Calculated properties

CsMgGaTe3 in Cmcm, no. 63
functional: HSE06+D3
ΔE_f: -0.90 eV per atom

rocksalt SrO(100) surface in Fm-3m, no. 225
functional: band alignment in G0W0 (on r²SCAN's bands)
IP (G0W0, most stable surface): 5.30 eV
electron affinity χ at the G_0W_0 level: -0.32 eV
measured: SrO (Fm-3m): electron affinity = 1 eV

Mn2InN in P6_3/mmc, no. 194, neutral v_In center, In-rich
functional: PBEsol
E_f: 0.89 eV

MgAlReN4 in P4122
functional: HSEsol
calculated bandgap energy: 2.77 eV

AlSbTe3 in P-3m1
functional: rev-vdW-DF2
mass density: 5.32 g/cm³
ΔE vs. competing phases: 51 meV/atom

RbY21Ni14Si14Cl14 in R-3, no. 148
functional: r²SCAN+rVV10
elongation of the equilibrium crystal habit: 1
Wulff shape flatness: 10.61
area fraction of the dominant facet family in the Wulff shape: 85 %
Wulff crystal sphericity: 0.43

Sr6ZnFe2WO14 in C2
functional: r²SCAN+U
remark: the magnetic order is undecided
magnetic moment per atom: 0.33 μB per atom

Ca7La16ZnSn8O48 in P-1, no. 2
functional: HSE06
ΔE_f: -2.87 eV per atom

La5Si4 in P6/mmm, no. 191, N_i center
functional: r2SCAN
binding energy for single-N insertion: 2.83 eV
volume occupied by a single inserted N atom: 3.3 Å³
N-induced change in net cell magnetic moment (one atom added): -0.97 Bohr magnetons

TiTaN3 in R3c, no. 161
functional: r2SCAN
ΔE_f: -1.34 eV per atom

BaTi6Tc4Bi2 in P4/mmm
functional: r2SCAN
magnetic moment per atom: 0.00 μB per atom

CuAsTe in Pnma, (201) surface
functional: r2SCAN
surface energy: 0.43 J m-2

Cr9Si2O15(CH3)2(BO3) in P-1, no. 2
functional: r²SCAN+U+rVV10
calculated bandgap energy: 2.99 eV

YScO3 in Ibca
functional: r2SCAN
volume per atom: 13.4 Å3/atom

K7Ba8InNb8S32 in P1, no. 1
functional: HSEsol
magnetic moment per atom: 0.00 μB per atom

ordered SnTe0.5Se0.5 in Pmc2_1, no. 26
functional: r²SCAN+rVV10
mass density: 6.14 g/cm³
ΔE vs. competing phases: 22 meV/atom
cohesive energy: 3.36 eV per atom

scheelite-type ScVO4 in I41/a, (112) surface
functional: r2SCAN
surface energy: 0.91 J m-2

Sr12Al14O33 in I-4, no. 82
functional: r2SCAN
volume per atom: 15.8 Å3/atom

Cd2ZnO3 in Imm2, (100) surface
functional: r2SCAN
surface energy: 0.92 J m-2

Y10Hf13N24 in P-3m1, no. 164
functional: r2SCAN
shear modulus μ: 147 GPa
Young's modulus (Y): 362 GPa

W3TeSe5 in Cm
functional: r²SCAN+rVV10
mass density: 9.15 g/cm³
cohesive energy: 5.09 eV per atom

RbBa2AsO in Pnma, no. 62
functional: r²SCAN+rVV10
shear modulus μ: 14 GPa
Young's modulus (Y): 38 GPa

CdIn2GeAs4 in I-42m
functional: HSE06
calculated smallest direct band-gap energy E_g,dir: 0.47 eV
calculated SOC-corrected band gap: 0.38 eV

Cu11Hg6CdSn5BTe24 in P1, no. 1
functional: HSEsol
mass density: 6.80 g/cm³